We ran PBE on Np2Rh10As7 (space group I4/mmm) and found that its enthalpy of formation is -0.49 eV atom⁻¹.

We ran r²SCAN+U on Mo₉O₂₁(PO₄) (space group P1, #1) and found that its enthalpy of formation is -1.98 eV atom⁻¹.

When CdSnTeO₆ (space group P312, #149) is calculated with r²SCAN+rVV10, the enthalpy of formation is -1.49 eV atom⁻¹.

We ran r²SCAN+rVV10 on half-Heusler UPtSn and found that its enthalpy of formation is -0.72 eV atom⁻¹.

When CaF2-type NiSi₂ is calculated with r2SCAN, the enthalpy of formation is -0.35 eV atom⁻¹. As measured, it has a formation enthalpy of -87 kJ/mol.

We ran PBE on CaSiB₂O₆ (space group P1, #1) and found that its enthalpy of formation is -2.65 eV atom⁻¹.

When YbBr₂ (space group Pnma, #62) is calculated with r²SCAN+rVV10, the enthalpy of formation is -2.13 eV atom⁻¹.

When GdIr₄Zn (space group Cmmm, #65) is calculated with r2SCAN, the enthalpy of formation is -0.31 eV atom⁻¹.

When GdClF₂ (space group Cmcm, #63) is calculated with r2SCAN, the enthalpy of formation is -3.81 eV atom⁻¹.

We ran r2SCAN on Ba2(CO3)(TeO3) (space group P-1) and found that its enthalpy of formation is -2.26 eV atom⁻¹.

When Rb3W2Br9 (space group R3m) is calculated with r2SCAN, the enthalpy of formation is -1.20 eV atom⁻¹.

We ran r2SCAN on InAlP₂ (space group Pna2₁, #33) and found that its enthalpy of formation is -0.56 eV atom⁻¹.

When Li₅Mn₄N₆ (space group Cm, #8) is calculated with r2SCAN, the enthalpy of formation is -0.55 eV atom⁻¹.

We ran r²SCAN+U on Cs₂U₂O₇ (space group C2/m, #12) and found that its enthalpy of formation is -2.98 eV atom⁻¹. Experimentally, it has a formation enthalpy of -3220 kJ/mol (298.15 K).

We ran r²SCAN+rVV10 on CuCd(OH)₄ (space group P2₁, #4) and found that its enthalpy of formation is -1.04 eV atom⁻¹.

We ran r2SCAN on Mn₂Ni₄GaSi (space group R3̄m, #166) and found that its enthalpy of formation is -0.41 eV atom⁻¹.

We ran r²SCAN+rVV10 on RbAg₂NbS₄ (space group C2/m, #12) and found that its enthalpy of formation is -0.82 eV atom⁻¹.

We ran r²SCAN+rVV10 on NaLiBe₂As₂ (space group P4/nmm, #129) and found that its enthalpy of formation is -0.54 eV atom⁻¹.

We ran r²SCAN+rVV10 on SrLaTcN₄ (space group P2₁, #4) and found that its enthalpy of formation is -1.01 eV atom⁻¹.

When CaNi₂Si₂ (space group I4/mmm, #139) is calculated with PBE, the enthalpy of formation is -0.65 eV atom⁻¹.

When LiNiCoO₄ (space group Imma, #74) is calculated with r²SCAN+U, the enthalpy of formation is -1.35 eV atom⁻¹.

When Mg2NBr (space group R-3m) is calculated with r2SCAN, the enthalpy of formation is -1.14 eV atom⁻¹.

When AgAlSi₂S₆ (space group Cc, #9) is calculated with PBE, the enthalpy of formation is -0.68 eV atom⁻¹.

We ran PBE on Tm3O3ICl2 (space group C2/m) and found that its enthalpy of formation is -2.98 eV atom⁻¹.

When LaHg₃ (space group P6₃/mmc, #194) is calculated with r2SCAN, the enthalpy of formation is -0.51 eV atom⁻¹.

We ran r2SCAN on wurtzite ZnTe and found that its enthalpy of formation is -0.56 eV atom⁻¹. In experiments on ZnTe (zincblende, F-43m), the formation enthalpy is -119.2 kJ/mol (298 K).

We ran HSE06 on PbBiO2I (space group Cmcm) and found that its enthalpy of formation is -1.07 eV atom⁻¹.

When NaNbO3 (space group R3c) is calculated with HSE06, the enthalpy of formation is -2.59 eV atom⁻¹. In experiments on NaNbO3 (orthorhombic, Pbcm), the formation enthalpy is -1287 kJ/mol (298 K).

When Mg₃Sn (space group Pm3̄m, #221) is calculated with PBE, the enthalpy of formation is -0.14 eV atom⁻¹.

When VBO₃ (space group C2/c, #15) is calculated with PBE, the enthalpy of formation is -2.24 eV atom⁻¹.

We ran PBE on Ni₂FeCl₆ (space group P3̄1m, #162) and found that its enthalpy of formation is -0.69 eV atom⁻¹.

When RbVTcO₅ (space group C2/c, #15) is calculated with r²SCAN+U, the enthalpy of formation is -2.08 eV atom⁻¹.